DFT results

Calculations on the band of the N-C stretch of CH2 bonded to C and N (mixed with the C-C stretch of CH3 bonded to C; 2 modes per cell) at the reacting site after the step O-H* + Hf(NEtMe)4 → O-Hf(NEtMe)3* + HNEtMe on amorphous SiO2 with 4.1 OH per nm² (1.5 nm² cell) with rev-vdW-DF2 (remark: one small patch, and a learned potential made the glass; the product may have lower forms) yield a mean length of the stretching bonds of 1.472 Å.